DFT results

Crystal; System; Method; Remark; Core-level N 1s binding energy (from the vacuum level of the adsorbate-free surface, calibrated to one measured line) [eV]; Core-level N 1s binding-energy shift (relative to the substrate's own line) [eV]
beta-Si₃N₄ (0001) (clean surface); "surface N atom (bonded to 3 Si, and to Si of the adsorbate; level with the adsorbate-free surface's top heavy atom) beside intact adsorbed SiMe2(NMe2)2, adsorbed at a surface density of 0.67 × 10¹⁴ per cm²"; HSE06 ΔSCF on r2SCAN+rVV10 geometries; "its lab check passed, but had no case like this; the surface is metastable, as it has a lower form; at best metastable, as a reacted form is lower"; 403.57; 0.91